First-principles data

compound; symmetry; system; theory; remark; substitution energy [eV]
BaSF; C2/m; Cs substituting for Ba, 1 in 8; r2SCAN+D3(BJ)-ATM; -; 3.70
tetragonal Au2 Sn1 Sr1 Zn1; I4̄m2; copper replacing zinc (CuZn), 1/5 substitution; optB88-vdW; doubtful: it includes the strain energy of another functional's geometry; 0.33
monoclinic Nb1 Rh1; P2/m; hafnium replacing niobium (HfNb) (site 1 of 2), 1/12 substitution; r2SCAN+SOC; doubtful: it includes the strain energy of another functional's geometry; -0.86
tetragonal ordered Hf₀.₂₅Zr₀.₇₅O₂; I4̄2m; niobium replacing zirconium (NbZr) (site 2 of 2), 1/12 substitution; DFT (PBEsol); -; 3.33
monoclinic Ga1 La1; C2/c; silicon replacing gallium (SiGa), 1/14 substitution; PET-OMat-S (machine-learned potential); -; -0.40
NbPd6Cu; P4/mmm; Fe substituting for Cu, 1 in 4; r2SCAN meta-GGA; -; -0.23
rhombohedral Mg1 O1 Y3; R3̄m; lead replacing magnesium (PbMg), 1/7 substitution; r2SCAN+SOC; doubtful: it includes the strain energy of another functional's geometry; -1.42
cubic Al8 Cu3 Ru1; Pm3̄m; palladium replacing copper (PdCu), 1/6 substitution; rev-vdW-DF2; doubtful: it includes the strain energy of another functional's geometry; -1.28
trigonal Au1 Cu1 Pd6 Sn4; P3̄m1; magnesium replacing gold (MgAu), 1/4 substitution; HSE06 hybrid DFT; doubtful; -1.13
monoclinic As5 Ga6 P1; Pm; tin replacing arsenic (SnAs) (site 3 of 5), 1/10 substitution; PET-OMat-S (machine-learned potential); -; 1.44
tetragonal Ca2 Ga1 Pt7 Si3; I4̄m2; hafnium replacing calcium (HfCa), 1/4 substitution; r2SCAN+SOC; doubtful: it includes the strain energy of another functional's geometry; 0.67
HfGeO4; I41/a; As substituting for O, 1 in 16; r2SCAN meta-GGA; -; 8.27
orthorhombic P2 Sc3; Pnma; arsenic replacing phosphorus (AsP) (7-fold site), 1/16 substitution; HSE06 hybrid DFT; doubtful: it includes the strain energy of another functional's geometry; 0.33
monoclinic In5 S7; C2/m; bromine replacing sulfur (BrS) (site 3 of 4), 1/21 substitution; DFT (PBEsol); -; -0.08
beta-indium monoselenide; -; gold replacing selenium (AuSe), 1/16 substitution; PET-OMat-S+D3(BJ) (machine-learned potential); -; 2.00
monoclinic ordered Ga₀.₆₂₅Al₀.₃₇₅As₀.₇₅Sb₀.₂₅; Pm; selenium replacing antimony (SeSb) (next to 1 Al and 3 Ga), 1/4 substitution; HSE06 hybrid DFT; doubtful; 0.10